Simulation summary

Within SevenNet-l3i5+D3(BJ) (machine-learned potential), RbK3Ga4H4 (space group Pm, #6) is found to have a Hill-averaged shear modulus G_H of 11.89 GPa, a VRH Young's modulus of 31.68 GPa, a highest zone-center phonon frequency of the computed cell of 1503 cm-1, a formation energy referenced to the R-3m phases of KGaH and RbGaH of 1.160 meV per atom, an isotropic Poisson ratio (VRH) of 0.333 and a longitudinal wave velocity of the polycrystalline aggregate of 3.914 km/s.
Co2Pt2PdNi (space group P4mm, #99) was studied in PET-OMat-S (machine-learned potential), where its Hill-averaged shear modulus G_H equals 88.45 GPa, its VRH Young's modulus equals 225.5 GPa, its single-crystal elastic constant C11 equals 328.1 GPa, its single-crystal elastic constant C12 equals 66.93 GPa, its single-crystal elastic constant C13 equals 122.1 GPa and its single-crystal elastic constant C33 equals 228.5 GPa.
Within MACE-MPA-0 (machine-learned potential), Ta3NbN4O4 (space group Cm, #8) is found to have a Hill-averaged shear modulus G_H of 63.97 GPa, a VRH Young's modulus of 173.3 GPa, a highest zone-center phonon frequency of the computed cell of 904.1 cm-1, a formation energy referenced to the C2/m phases of TaNO and NbNO of -3.818 meV per atom, an isotropic Poisson ratio (VRH) of 0.355 and a longitudinal wave velocity of the polycrystalline aggregate of 6.153 km/s.
MgNb2Ir2 (space group P4/mbm, #127) was studied in PET-OMat-S (machine-learned potential), where its Hill-averaged shear modulus G_H equals 44.25 GPa, its VRH Young's modulus equals 122.9 GPa, its single-crystal elastic constant C11 equals 201.0 GPa, its single-crystal elastic constant C12 equals 180.2 GPa, its single-crystal elastic constant C13 equals 149.6 GPa and its single-crystal elastic constant C33 equals 309.4 GPa.
Within DFT-PBEsol, Ba2MgAs2 (space group Cmc21) is found to have a Hill-averaged shear modulus G_H of 22.41 GPa, a VRH Young's modulus of 56.11 GPa, an isotropic Poisson ratio (VRH) of 0.252, a longitudinal wave velocity of the polycrystalline aggregate of 3.782 km/s and a transverse wave speed c_T in a polycrystalline solid of 2.178 km/s.
Within DFT-r2SCAN, RbKMg2Bi2 (space group P4mm) is found to have a Hill-averaged shear modulus G_H of 13.16 GPa, a VRH Young's modulus of 32.60 GPa, a single-crystal elastic constant C11 of 50.77 GPa, a single-crystal elastic constant C12 of 6.94 GPa, a single-crystal elastic constant C13 of 11.71 GPa and a single-crystal elastic constant C33 of 29.14 GPa.
CoPt5 (space group Cmmm, #65) was studied in MEAM (force field), where its Hill-averaged shear modulus G_H equals 72.40 GPa, its VRH Young's modulus equals 199.2 GPa, its isotropic Poisson ratio (VRH) equals 0.375, its longitudinal wave velocity of the polycrystalline aggregate equals 4.300 km/s, its transverse wave speed c_T in a polycrystalline solid equals 1.920 km/s and its elastic-constant Debye temperature T_D equals 264.0 K.
Within DFT (LDA), AgIn3P2Te2 (space group P-4m2, #115) is found to have a Hill-averaged shear modulus G_H of 20.90 GPa, a VRH Young's modulus of 56.03 GPa, a single-crystal elastic constant C11 of 90.10 GPa, a single-crystal elastic constant C12 of 35.09 GPa and a single-crystal elastic constant C13 of 49.12 GPa.
FeCo4 (space group P-6m2) was studied in SevenNet-0 (machine-learned potential), where its Hill-averaged shear modulus G_H equals 54.61 GPa, its VRH Young's modulus equals 146.5 GPa, its single-crystal elastic constant C11 equals 222.7 GPa, its single-crystal elastic constant C12 equals 123.4 GPa, its single-crystal elastic constant C13 equals 90.17 GPa and its single-crystal elastic constant C33 equals 341.9 GPa.
Within PET-MAD-S 1.6 (machine-learned potential), Sc2AlN3 (space group P21/m, #11) is found to have a Hill-averaged shear modulus G_H of 162.8 GPa, a VRH Young's modulus of 388.2 GPa, an isotropic Poisson ratio (VRH) of 0.193, a longitudinal wave velocity of the polycrystalline aggregate of 10.00 km/s, a transverse wave speed c_T in a polycrystalline solid of 6.171 km/s and an elastic-constant Debye temperature T_D of 931.8 K.
ZnCdSi2As4 (space group I-4, #82) was studied in SevenNet-l3i5 (machine-learned potential), where its Hill-averaged shear modulus G_H equals 22.02 GPa, its VRH Young's modulus equals 58.95 GPa, its highest zone-center phonon frequency of the computed cell equals 333.5 cm-1, its isotropic Poisson ratio (VRH) equals 0.339, its longitudinal wave velocity of the polycrystalline aggregate equals 4.383 km/s and its transverse wave speed c_T in a polycrystalline solid equals 2.164 km/s.
CaCd2TeO6 (space group R3, #146) was studied in SevenNet-0 (machine-learned potential), where its Hill-averaged shear modulus G_H equals 46.10 GPa, its VRH Young's modulus equals 121.3 GPa, its single-crystal elastic constant C11 equals 196.0 GPa, its single-crystal elastic constant C12 equals 102.4 GPa, its single-crystal elastic constant C13 equals 70.32 GPa and its single-crystal elastic constant C33 equals 137.8 GPa.
Within DFT (LDA), TiTcPtAl (space group F-43m, #216) is found to have a Hill-averaged shear modulus G_H of 119.9 GPa, a VRH Young's modulus of 308.1 GPa, a single-crystal elastic constant C11 of 407.7 GPa, a single-crystal elastic constant C12 of 153.9 GPa and a single-crystal elastic constant C44 of 115.5 GPa.
Within MACE-MPA-0 (machine-learned potential), MnMoP2 (space group P63/mmc) is found to have a Hill-averaged shear modulus G_H of 113.5 GPa, a VRH Young's modulus of 278.3 GPa, a single-crystal elastic constant C11 of 262.3 GPa, a single-crystal elastic constant C12 of 92.74 GPa, a single-crystal elastic constant C13 of 122.3 GPa and a single-crystal elastic constant C33 of 344.9 GPa.
Within DFT-PBEsol, CoPSe (space group P21/c, #14) is found to have a Hill-averaged shear modulus G_H of 107.9 GPa, a VRH Young's modulus of 262.4 GPa, an isotropic Poisson ratio (VRH) of 0.216, a longitudinal wave velocity of the polycrystalline aggregate of 6.782 km/s, a transverse wave speed c_T in a polycrystalline solid of 4.083 km/s and an elastic-constant Debye temperature T_D of 552.0 K.
Within PET-OMat-S (machine-learned potential), Cs4Mg2Cd2Sb3As (space group Fmm2, #42) is found to have a Hill-averaged shear modulus G_H of 11.11 GPa, a VRH Young's modulus of 27.05 GPa, a highest zone-center phonon frequency of the computed cell of 221.0 cm-1, a formation energy referenced to the P-4m2 phases of Cs2MgCdAs2 and Cs2MgCdSb2 of 6.696 meV per atom, an isotropic Poisson ratio (VRH) of 0.218 and a longitudinal wave velocity of the polycrystalline aggregate of 2.556 km/s.